Q: What does OFR2 give for a neutral Pt antisite on the Zn site in tetragonal ScPt$_{2}$Zn in I4/mmm (relative to the pure elements, supercell of 32 atoms) (remark: doubtful: it includes the strain energy of another functional's geometry)?
A: The defect formation energy is -0.21 eV.